DFT results

formula & symmetry & measured & functional & formation energy [eV/atom] \\
\hline
Sr7Bi12MgO38 & R3 & - & r2SCANh & -1.5 \\
Ag2SiO3 & P212121 & - & DFT (r2SCAN) & -1.6 \\
LiInO₂ (lithium indium oxide) & I4₁/amd & - & DFT (r2SCAN) & -1.9 \\
B20 TcSi & - & - & DFT (r2SCAN) & -0.5 \\
Sc4HfN5 & R-3m & - & DFT (r2SCAN) & -2.2 \\
Ni3P-type Ta₃Ge & - & - & DFT-LDA & -0.3 \\
AgInSnSe₄ (silver indium tin selenide) & I-4 & - & HSE06+D3 & -0.5 \\
Cu3SbS4 & Pmn21 & Cu3SbS4 (I-42m): formation enthalpy -200 kJ/mol (298 K, EMF) & HSE06+D3 & -0.3 \\
intermetallic Mg₂Ag₅Sn & Pbam & - & r2SCAN+rVV10 & -0.1 \\
intermetallic Fe₂Co & I4/mmm & - & DFT (r2SCAN) & -0.2 \\
SrAl2As2O7 & R32 & - & DFT (r2SCAN) & -2.5 \\
Bi₁₅PtV₁₆O₆₄ (bismuth platinum vanadium oxide) & I-4m2 & - & DFT (r2SCAN) & -2.1 \\
Ge(TeO3)2 & P21/c & - & DFT (r2SCAN) & -1.3 \\
intermetallic LaZnSn & P6₃/mmc & - & DFT (r2SCAN) & -0.8 \\
CoHF₃ & P2₁/c & - & r2SCAN+rVV10 & -2.0 \\
Rb₃Au₃As₂ (rubidium gold arsenide) & R-3m & - & DFT (r2SCAN) & -0.6 \\
TaS₂ (tantalum sulfide) & P-6m2 & TaS2 (phase not stated): formation enthalpy -354 kJ/mol (298.15 K) & rev-vdW-DF2 & -1.1 \\
BaCaGdNbO₆ & P222 & - & DFT (r2SCAN) & -3.3 \\
CsLu₃Cu₂Te₆ (cesium lutetium copper telluride) & C2/m & - & r2SCAN+rVV10 & -1.2 \\
Sr₃Al₂O₆ (strontium aluminum oxide) & R-3m & Sr3Al2O6 (Pa-3): formation enthalpy -844.79 kcal/mol (298 K) & hybrid DFT (HSE06) & -3.0 \\
Li2TeS3 & P21/c & - & r2SCAN+rVV10 & -0.8 \\
intermetallic MnRh₃ & Pm-3m & - & r2SCAN+rVV10 & -0.2 \\
delafossite YCuO₂ & R-3m & - & DFT (r2SCAN) & -2.6 \\
intermetallic Pd₂AgAu & R3m & - & DFT (r2SCAN) & 0.0 \\